First-principles data

[rVV10] ordered GeS0.5Se0.5 in Pmc21, No. 26, two-dimensional crystal, 1 layer thick (remark: doubtful): mean electron effective mass = 0.27 electron masses
[r2SCAN] YScGa2O6 in R3: mean electron effective mass = 0.42 electron masses
[LDA] YCl3 (yttrium chloride) in C2/m, No. 12 (remark: doubtful): mean electron effective mass = 1.17 electron masses
[rev-vdW-DF2] rhombohedral chromium(III) chloride, two-dimensional crystal, 2L (remark: doubtful): mean electron effective mass = 4.98 electron masses
[optB88-vdW] ordered Cd0.6Hg0.2Zn0.2Te in P1, No. 1: mean electron effective mass = 0.04 electron masses
[r2SCAN] Li3In2CoO6 in C2/m (remark: doubtful): mean electron effective mass = 2.09 electron masses
[PBE] YSc3AlGaN6 in C2, No. 5: mean electron effective mass = 0.41 electron masses
[LDA (VWN)] strontiofluorite (strontium fluoride): mean electron effective mass = 0.50 electron masses